Calculated properties

- palladium ditelluride (Pbca), under 1 GPa: DFT-LDA (remark: doubtful: it includes the strain energy of another functional's geometry) enthalpy relative to the pyrite structure -6.110 meV/atom